Simulation summary

PBE+D3(BJ) run on MoSe2Te2W in No. 6 finished: directional harmonic mean hole mass ⟨1/mh*⟩⁻¹ = 1.428 m₀
rev-vdW-DF2 run on WMoS3Se in Cm finished: directional harmonic mean hole mass ⟨1/mh*⟩⁻¹ = 0.790 m₀
DFT-r2SCAN run on F14GeSiTl6 in No. 65 (remark: doubtful) finished: directional harmonic mean hole mass ⟨1/mh*⟩⁻¹ = 1.191 m₀
DFT (LDA) run on Al2As2GaP in No. 119 finished: directional harmonic mean hole mass ⟨1/mh*⟩⁻¹ = 0.192 m₀
DFT (LDA) run on SeTeZn2 in No. 156 finished: directional harmonic mean hole mass ⟨1/mh*⟩⁻¹ = 0.204 m₀, G_Hill = 27.08 GPa, isotropic Young's modulus in the Voigt–Reuss–Hill (VRH) scheme = 70.83 GPa, elastic tensor component C11 = 99.07 GPa, elastic tensor component C12 = 45.27 GPa
revPBE run on Al2GaInO6 in No. 8 (remark: doubtful) finished: directional harmonic mean hole mass ⟨1/mh*⟩⁻¹ = 3.572 m₀
DFT-PBE run on AlHf2ORbS5 in No. 38 finished: directional harmonic mean hole mass ⟨1/mh*⟩⁻¹ = 0.883 m₀
PW91 run on Al3As2P in No. 44 finished: directional harmonic mean hole mass ⟨1/mh*⟩⁻¹ = 0.269 m₀
DFT-r2SCAN run on AlO7ScSi2 in No. 5 finished: directional harmonic mean hole mass ⟨1/mh*⟩⁻¹ = 2.509 m₀
DFT-PBE run on B2GaN6Sc3 in No. 8 finished: directional harmonic mean hole mass ⟨1/mh*⟩⁻¹ = 1.291 m₀, highest Γ-point phonon frequency of the simulation cell = 1025 cm-1
DFT (LDA) run on As2PbSe2Te2 in No. 166, 2D sheet, 1 layer finished: directional harmonic mean hole mass ⟨1/mh*⟩⁻¹ = 0.204 m₀
PBE+D3(BJ) run on CuI in P4/nmm finished: directional harmonic mean hole mass ⟨1/mh*⟩⁻¹ = 0.486 m₀; vs experiment: CuI (γ, F-43m): hole mass 1.4 m_e
rev-vdW-DF2 run on Cl8HfZr in No. 3 (remark: doubtful) finished: directional harmonic mean hole mass ⟨1/mh*⟩⁻¹ = 1.918 m₀
r2SCAN+rVV10 run on 1T-tin(IV) selenide, 2D sheet, 2 layers finished: directional harmonic mean hole mass ⟨1/mh*⟩⁻¹ = 0.328 m₀
rev-vdW-DF2 run on Sn8Se3S5 in Cm finished: directional harmonic mean hole mass ⟨1/mh*⟩⁻¹ = 0.336 m₀, energy relative to the composition-weighted average of SnS and SnSe in their Pnma forms = 6.663 meV/atom
PBEsol+D3 run on Al5As4P in No. 8 finished: directional harmonic mean hole mass ⟨1/mh*⟩⁻¹ = 0.257 m₀
PBE+D3(BJ) run on Bi2Sb2SeTe5 in Pm, sheet, 3 layers finished: directional harmonic mean hole mass ⟨1/mh*⟩⁻¹ = 0.753 m₀
DFT (LDA) run on Al5Ga3S2Se3Te3 in No. 6 finished: directional harmonic mean hole mass ⟨1/mh*⟩⁻¹ = 0.297 m₀
DFT-r2SCAN run on NaSSbSe in No. 160 (remark: doubtful) finished: directional harmonic mean hole mass ⟨1/mh*⟩⁻¹ = 0.698 m₀
DFT-PBEsol run on CsF6KMg2 in No. 225 finished: directional harmonic mean hole mass ⟨1/mh*⟩⁻¹ = 1.134 m₀, G_Hill = 44.21 GPa, isotropic Young's modulus in the Voigt–Reuss–Hill (VRH) scheme = 110.2 GPa, highest Γ-point phonon frequency of the simulation cell = 434.7 cm-1, energy relative to the composition-weighted average of KMgF3 and CsMgF3 in their Pm-3m forms = 13.75 meV/atom, VRH Poisson's ratio = 0.247
DFT-PBEsol run on AlCdInO4 in No. 160 finished: directional harmonic mean hole mass ⟨1/mh*⟩⁻¹ = 2.438 m₀, G_Hill = 38.11 GPa, isotropic Young's modulus in the Voigt–Reuss–Hill (VRH) scheme = 106.3 GPa, elastic tensor component C11 = 223.0 GPa, elastic tensor component C12 = 125.3 GPa
DFT-PBEsol run on AuGeK3Si3 in No. 31 finished: directional harmonic mean hole mass ⟨1/mh*⟩⁻¹ = 0.474 m₀, energy relative to the composition-weighted average of K3AuGe4 and K3AuSi4 in their Pmmn forms = 3.052 meV/atom
DFT (LDA) run on BrGe2N in No. 31, 2D sheet, 2 layers (remark: doubtful) finished: directional harmonic mean hole mass ⟨1/mh*⟩⁻¹ = 0.480 m₀
DFT-r2SCAN run on Ge3N8Sn3 in No. 174 (remark: doubtful) finished: directional harmonic mean hole mass ⟨1/mh*⟩⁻¹ = 1.746 m₀